DFT results

Co$_2$Zn (No. 164), (01$\bar{1}$1) face; r²SCAN+rVV10; E$_{surf}$: 2.03 J/m²
SrP3 (C2/m), (111) surface; DFT (r2SCAN); E$_{surf}$: 0.68 J/m²